Sc2PdSi2(100) (P4/mbm), slab thickness = 12.6 Å
functional: HSE
remark: doubtful: it includes the strain energy of another functional's geometry
surface energy σ: 1.71 J m-2

CaZn3Ge2(100) (C2/m), slab thickness = 21.5 Å
functional: GGA-PBEsol
surface energy σ: 0.91 J m-2

HfPt7(100) (I4/mmm), slab thickness = 9.9 Å
functional: HSE
remark: doubtful: it includes the strain energy of another functional's geometry
surface energy σ: 2.13 J m-2

ScBi2S4Cl(010) (C2/m), slab thickness = 9.8 Å
functional: r²SCAN
surface energy σ: 0.64 J m-2

SrIr2Si2(100) (P4/nmm), slab thickness = 4.1 Å
functional: GGA-PBEsol
surface energy σ: 1.45 J m-2

Nb7Ir6(10-11) (R-3m), slab thickness = 4.5 Å
functional: PET-OMAD-S (machine-learned potential)
surface energy σ: 2.79 J m-2

Ir4Ni(10-11) (R-3m), slab thickness = 4.6 Å
functional: r²SCAN
surface energy σ: 2.92 J m-2

Zn5STe4(100) (Imm2), slab thickness = 6.3 Å
functional: r²SCAN
surface energy σ: 0.34 J m-2

Y3CTe(110) (Cmcm), slab thickness = 14.6 Å
functional: r²SCAN
surface energy σ: 1.16 J m-2

MgYAu4Zn2 (R-3m), (11-20) surface, 6.7 Å film
functional: GGA-PBEsol
surface energy σ: 1.10 J m-2

La2NiAgZn(001) (P21/m), slab thickness = 6.9 Å
functional: PET-OMat-S (machine-learned potential)
surface energy σ: 0.61 J m-2

MoPd3 (R-3m), (11-20) surface, 5.5 Å film
functional: HSE
remark: doubtful: it includes the strain energy of another functional's geometry
surface energy σ: 1.68 J m-2

Fe3As(0001) (P63/mmc), slab thickness = 6.3 Å
functional: r2SCAN+rVV10
remark: doubtful: it includes the strain energy of another functional's geometry
surface energy σ: 1.61 J m-2

PdNiIn3(10-10) (P-3m1), slab thickness = 7.7 Å
functional: HSEsol
remark: doubtful: it includes the strain energy of another functional's geometry
surface energy σ: 1.39 J m-2

PdAl4Si(11-20) (R-3m), slab thickness = 8.5 Å
functional: GGA-PBEsol
surface energy σ: 1.14 J m-2

K2Ag2GeS4(001) (Fddd), slab thickness = 10.4 Å
functional: r²SCAN
surface energy σ: 0.23 J m-2

IrCoGe2(110) (P4/mmm), slab thickness = 8.2 Å
functional: r²SCAN
remark: doubtful: it includes the strain energy of another functional's geometry
surface energy σ: 0.60 J m-2

CaGeO3 perovskite(001) (Pnma), slab thickness = 7.9 Å
functional: vdW-DF
remark: doubtful: it includes the strain energy of another functional's geometry
surface energy σ: 1.03 J m-2

Pb3SnSe4 (P4/mmm), (110) surface, 6.1 Å film
functional: HSE
surface energy σ: 0.07 J m-2

NiAs-type CoS (P63/mmc), (10-10) surface, 11.4 Å film
functional: r2SCAN+rVV10
surface energy σ: 0.97 J m-2

CaNbRh2(110) (P4/mmm), slab thickness = 8.9 Å
functional: r²SCAN
surface energy σ: 1.37 J m-2

ZrPtPdIn(110) (F-43m), slab thickness = 4.6 Å
functional: r²SCAN
surface energy σ: 1.35 J m-2

Y2C (P-3m1), (11-20) surface, 8.9 Å film
functional: GGA-PBEsol
surface energy σ: 1.33 J m-2

LaCr2P2 (I4/mmm), (101) surface, 7.1 Å film
functional: rev-vdW-DF2
remark: doubtful: it includes the strain energy of another functional's geometry
surface energy σ: 1.72 J m-2

Sc2Pd2Ga(100) (Immm), slab thickness = 8.5 Å
functional: GGA-PBEsol
surface energy σ: 1.61 J m-2

Y3RhPd2InSn2 (Amm2), (010) surface, 6.6 Å film
functional: SevenNet-0 (machine-learned potential)
surface energy σ: 0.99 J m-2

RbSb2 (C2/m), (110) surface, 15.9 Å film
functional: HSE
remark: doubtful: it includes the strain energy of another functional's geometry
surface energy σ: 0.53 J m-2

TiTa2W2Mo4(100) (C2/m), slab thickness = 12.8 Å
functional: r²SCAN
surface energy σ: 3.31 J m-2

Mg3Sc4Rh(110) (P4/mmm), slab thickness = 9.2 Å
functional: GGA-PBEsol
surface energy σ: 1.18 J m-2

Y3Cu4Si2 (C2/m), (110) surface, 7.6 Å film
functional: r²SCAN
surface energy σ: 1.71 J m-2

PdAgS4(010) (P2/c), slab thickness = 7.7 Å
functional: MACE-MPA-0 (machine-learned potential)
surface energy σ: 0.22 J m-2

In2Se(110) (C2/m), slab thickness = 7.8 Å
functional: HSE
remark: doubtful: it includes the strain energy of another functional's geometry
surface energy σ: 0.20 J m-2